Simulation summary

With harmonic transition-state theory on optB88-vdW//rev-vdW-DF2, we obtain for N2H4* → NH2NH* + H* on Mo(110) precovered with 7.1 NH/nm² (cell cross-section 1.12 nm^2) (remark: the same calculation in rev-vdW-DF2 missed its lab check on clean surfaces' barriers; the layer rearranges into a lower form than its reference; the layer has a lower arrangement that the search missed; the layer rearranges into a higher form than its reference, and a lower one may exist; the search may have missed a lower arrangement of the layer) a log10 of the reverse rate coefficient in s⁻¹ per surface site at 300 °C, for unit coverages of the reacting species of -2.5.
Calculations on the reaction AlH2(iPr-amd)* → AlH(iPr-amd)* + H* on Al-terminated θ-CuAl2(001) (iPr-amd: N,N'-diisopropylacetamidinate) with harmonic transition-state theory on RPBE//rev-vdW-DF2 yield a log10 of the reverse rate coefficient in s⁻¹ per surface site at 300 °C, for unit coverages of the reacting species of 13.1 and a log10 γ at 300 °C, γ = reaction probability per gas-surface collision of -9.8.
Calculations on the decomposition of surface-bound BHCl to surface-bound BCl and hydrogen adatom on Ru(0001) with harmonic transition-state theory on rev-vdW-DF2 (remark: this method missed its lab check on barriers) yield a log10 of the reverse rate coefficient in s⁻¹ per surface site at 300 °C, for unit coverages of the reacting species of 10.2.
With harmonic transition-state theory on RPBE//rev-vdW-DF2, we obtain for splitting of chemisorbed CH2NH into adsorbed CHNH and a hydrogen adatom on Si-terminated TaSi2(10-12) a log10 of the reverse rate coefficient in s⁻¹ per surface site at 300 °C, for unit coverages of the reacting species of 7.2 and a log10 γ at 300 °C, γ = reaction probability per gas-surface collision of -2.1.
Calculations on the surface reaction MoF6(a) → MoF5(a) + F(a) on the Si termination of tetragonal MoSi2(112) in the presence of 9.7 preadsorbed F atoms per nm² (cell cross-section 1.24 nm^2) with harmonic transition-state theory on optB88-vdW//rev-vdW-DF2 (remark: the same calculation in rev-vdW-DF2 missed its lab check on clean surfaces' barriers; the surface itself rearranges; the layer rearranges into a higher form than its reference, and a lower one may exist; an adsorbed state may be short-lived; it may split as it lands; the barrier may be too high, as the path starts above the reactants' lowest state; may include a further rebuilding of the surface) yield a log10 of the reverse rate coefficient in s⁻¹ per surface site at 300 °C, for unit coverages of the reacting species of 12.5.
Calculations on the surface reaction Co(CH2CHCH)(CO)3_ads → Co(CO)3_ads + CH2CHCH_ads at the Co/Si-terminated (100) surface of CoSi with harmonic transition-state theory on rev-vdW-DF2 (remark: this method missed its lab check on barriers; no saddle, as the path falls straight to the products) yield a log10 of the reverse rate coefficient in s⁻¹ per surface site at 300 °C, for unit coverages of the reacting species of 4.7.
With harmonic transition-state theory on RPBE//rev-vdW-DF2, we obtain for hydrogenation of the surface acac ligand to Hacac* by N2H4*, leaving NH2NH*, on Rh(211) (Hacac: acetylacetone (enol), acac: acetylacetonate) a log10 of the reverse rate coefficient in s⁻¹ per surface site at 300 °C, for unit coverages of the reacting species of 7.4.
Calculations on CCCC* dissociation into CCC* and C* on the Al/Sc-terminated Al3Sc(111) surface with harmonic transition-state theory on r2SCAN+rVV10//rev-vdW-DF2 (remark: the same calculation in rev-vdW-DF2 missed its lab check on barriers; an adsorbed atom has sunk below the surface) yield a log10 of the reverse rate coefficient in s⁻¹ per surface site at 300 °C, for unit coverages of the reacting species of -3.5.
Calculations on CH3C(CH2)(CH3)N ligand transfer from adsorbed W(CH3C(CH2)(CH3)N)((CH3)3CN) to the W(110) surface leaving adsorbed W((CH3)3CN) with harmonic transition-state theory on r2SCAN+rVV10//rev-vdW-DF2 (remark: the same calculation in rev-vdW-DF2 missed its lab check on barriers; a bond is so stretched that an adsorbate may be little more than its pieces; a ligand is bound by another atom than usual) yield a log10 of the reverse rate coefficient in s⁻¹ per surface site at 300 °C, for unit coverages of the reacting species of 3.1.
Calculations on the reaction AlHF2* → AlHF* + F* on Al/Rh-terminated RhAl(110) with harmonic transition-state theory on r2SCAN+rVV10//rev-vdW-DF2 (remark: the same calculation in rev-vdW-DF2 missed its lab check on barriers; a bond is so stretched that an adsorbate may be little more than its pieces) yield a log10 of the reverse rate coefficient in s⁻¹ per surface site at 300 °C, for unit coverages of the reacting species of 10.0.
With harmonic transition-state theory on optB88-vdW//rev-vdW-DF2, we obtain for the reaction SiI3N(C(CH3)(NCH3))(CH3)* → Me-amd* + SiI3* on Ni-terminated δ-Ni2Si(100) (axes b < a < c) (Me-amd: N,N'-dimethylacetamidinate) (remark: the same calculation in rev-vdW-DF2 missed its lab check on barriers; the path may rise further; only an estimate, as no saddle converged; further bonds break past the saddle) a log10 of the reverse rate coefficient in s⁻¹ per surface site at 300 °C, for unit coverages of the reacting species of -3.0 and a log10 γ at 300 °C, γ = reaction probability per gas-surface collision of 0.0.
With harmonic transition-state theory on r2SCAN+rVV10//rev-vdW-DF2, we obtain for the reaction Mo(NH3)(CO)3* → Mo(CO)3* + NH3* on Mo/N-terminated β-Mo2N(001) (remark: the same calculation in rev-vdW-DF2 missed its lab check on barriers; the program warned about an electronic state) a log10 of the reverse rate coefficient in s⁻¹ per surface site at 300 °C, for unit coverages of the reacting species of 7.7.